{"compound": "Nb solute at the Σ5(210)[001] STGB in bcc Mo", "system": "one impurity atom per 0.89 nm²", "method": "GGA-PBEsol", "remark": "the same calculation in r2SCAN missed its lab check", "solute segregation energy to the lowest-energy site from a substitutional site in bulk Mo (negative if bound) [eV]": -0.20}
{"compound": "F at the coincidence boundary between Mo (110) and TiN (001)", "system": "most stable interstitial site, one solute atom per 0.84 nm², matched at 12:10 surface cells, rotated by 26.2°, TiN strained by -1.9% and -4.1%", "method": "r²SCAN", "remark": "not checked against measurements; an idealized interface, with no sites tried inside the TiN", "solute binding energy relative to a substitutional site in bulk Mo, negative if bound [eV]": -3.24}